DFT results

crystal & space group & functional & result \\
\hline
K2GeO2 & P-1 & r2SCAN + SOC & spin splitting of the valence band 0.00 meV; valence-band spin-splitting strength α$_{v}$ 0.00 eV Å; spin splitting of the conduction band 0.00 meV; conduction-band spin-splitting coefficient α 0.00 eV Å \\
SrCl$_{2}$F$_{2}$ & C2/m, #12 & r2SCAN + SOC & spin splitting of the valence band 0.00 meV; valence-band spin-splitting strength α$_{v}$ 0.00 eV Å; spin splitting of the conduction band 0.00 meV; conduction-band spin-splitting coefficient α 0.00 eV Å \\
Li2TiF6 & P42/mnm & r2SCAN + SOC & spin splitting of the valence band 0.00 meV; valence-band spin-splitting strength α$_{v}$ 0.00 eV Å; spin splitting of the conduction band 0.00 meV; conduction-band spin-splitting coefficient α 0.00 eV Å \\
Cd$_{4}$Al$_{6}$O$_{12}$Se & I$\bar{4}$3m, #217 & r2SCAN + SOC & spin splitting of the valence band 0.00 meV; spin splitting of the conduction band 0.00 meV \\
K2Li3I5 & C2/m & r2SCAN + SOC & spin splitting of the valence band 0.00 meV; valence-band spin-splitting strength α$_{v}$ 0.00 eV Å; spin splitting of the conduction band 0.00 meV; conduction-band spin-splitting coefficient α 0.00 eV Å \\
SrThN$_{2}$ & P6$_{3}$/mmc, #194 & r2SCAN + SOC & spin splitting of the valence band 0.00 meV; valence-band spin-splitting strength α$_{v}$ 0.00 eV Å; spin splitting of the conduction band 0.00 meV; conduction-band spin-splitting coefficient α 0.00 eV Å \\
BaSeS & Cccm, #66 & r2SCAN + SOC & spin splitting of the valence band 0.00 meV; valence-band spin-splitting strength α$_{v}$ 0.00 eV Å; spin splitting of the conduction band 0.00 meV; conduction-band spin-splitting coefficient α 0.00 eV Å \\
Cs$_{2}$Ce$_{2}$MgSe$_{6}$ & C2/m, #12 & r2SCAN + SOC & spin splitting of the valence band 0.00 meV; valence-band spin-splitting strength α$_{v}$ 0.00 eV Å; spin splitting of the conduction band 0.00 meV; conduction-band spin-splitting coefficient α 0.00 eV Å \\
BaLa$_{7}$Mg$_{5}$Nb$_{3}$O$_{24}$ & P1, #1 & r2SCAN + SOC & spin splitting of the valence band 0.00 meV; spin splitting of the conduction band 0.00 meV \\
SrBiCuOSe$_{2}$ & P2$_{1}$/m, #11 & r2SCAN + SOC & spin splitting of the valence band 0.00 meV; valence-band spin-splitting strength α$_{v}$ 0.00 eV Å; spin splitting of the conduction band 0.00 meV; conduction-band spin-splitting coefficient α 0.00 eV Å \\
KS$_{3}$ & P2$_{1}$/c, #14 & r2SCAN + SOC & spin splitting of the valence band 0.00 meV; valence-band spin-splitting strength α$_{v}$ 0.00 eV Å; spin splitting of the conduction band 0.00 meV; conduction-band spin-splitting coefficient α 0.00 eV Å \\
SrGaAtO$_{6}$ & P$\bar{3}$1c, #163 & r2SCAN + SOC & spin splitting of the valence band 0.00 meV; valence-band spin-splitting strength α$_{v}$ 0.00 eV Å; spin splitting of the conduction band 0.00 meV; conduction-band spin-splitting coefficient α 0.00 eV Å \\
ferroelectric Sn$_{2}$P$_{2}$S$_{6}$ & - & r2SCAN + SOC & spin splitting of the valence band 7 meV; spin splitting of the conduction band 18 meV \\
C11H11F3N2O3S & P-1 & r2SCAN + SOC & spin splitting of the valence band 0.00 meV; valence-band spin-splitting strength α$_{v}$ 0.00 eV Å; spin splitting of the conduction band 0.00 meV; conduction-band spin-splitting coefficient α 0.00 eV Å \\
FrRb$_{4}$F$_{5}$ & C2/m, #12 & r2SCAN + SOC & spin splitting of the valence band 0.00 meV; valence-band spin-splitting strength α$_{v}$ 0.00 eV Å; spin splitting of the conduction band 0.00 meV; conduction-band spin-splitting coefficient α 0.00 eV Å \\
K$_{2}$SiO$_{2}$(NH$_{2}$)$_{2}$ & P2$_{1}$/c, #14 & r2SCAN + SOC & spin splitting of the valence band 0.00 meV; valence-band spin-splitting strength α$_{v}$ 0.00 eV Å; spin splitting of the conduction band 0.00 meV; conduction-band spin-splitting coefficient α 0.00 eV Å \\
RbBi$_{3}$O$_{4}$Br$_{2}$ & Amm2, #38 & r2SCAN + SOC & spin splitting of the valence band 20 meV; spin splitting of the conduction band 210 meV; conduction-band spin-splitting coefficient α 1.4 eV Å \\
LaBiCu$_{2}$O$_{2}$S$_{2}$ & P4mm, #99 & r2SCAN + SOC & spin splitting of the valence band 0.00 meV; spin splitting of the conduction band 0.00 meV; conduction-band spin-splitting coefficient α 0.08 eV Å \\
Na3Y3PtO8 & R-3m & r2SCAN + SOC & spin splitting of the valence band 0.00 meV; valence-band spin-splitting strength α$_{v}$ 0.00 eV Å; spin splitting of the conduction band 0.00 meV; conduction-band spin-splitting coefficient α 0.00 eV Å \\
SnP$_{4}$O$_{12}$ & Pbcn, #60 & r2SCAN + SOC & spin splitting of the valence band 0.00 meV; valence-band spin-splitting strength α$_{v}$ 0.00 eV Å; spin splitting of the conduction band 0.00 meV; conduction-band spin-splitting coefficient α 0.00 eV Å \\
SrSeF6 & Fm-3m & r2SCAN + SOC & spin splitting of the valence band 0.00 meV; valence-band spin-splitting strength α$_{v}$ 0.00 eV Å; CB split-off energy 0.39 eV; spin splitting of the conduction band 0.00 meV; conduction-band spin-splitting coefficient α 0.00 eV Å \\
C$_{42}$H$_{30}$N$_{2}$O$_{2}$ & P$\bar{1}$, #2 & r2SCAN + SOC & spin splitting of the valence band 0.00 meV; valence-band spin-splitting strength α$_{v}$ 0.00 eV Å; spin splitting of the conduction band 0.00 meV; conduction-band spin-splitting coefficient α 0.00 eV Å \\
Tutton salt K$_{2}$Mg(SeO$_{4}$)$_{2}$·6H$_{2}$O & - & r2SCAN + SOC & spin splitting of the valence band 0.00 meV; valence-band spin-splitting strength α$_{v}$ 0.00 eV Å; spin splitting of the conduction band 0.00 meV; conduction-band spin-splitting coefficient α 0.00 eV Å \\
Sr3P2O2S6 & P-3m1 & r2SCAN + SOC & spin splitting of the valence band 0.00 meV; valence-band spin-splitting strength α$_{v}$ 0.00 eV Å; spin splitting of the conduction band 0.00 meV; conduction-band spin-splitting coefficient α 0.00 eV Å \\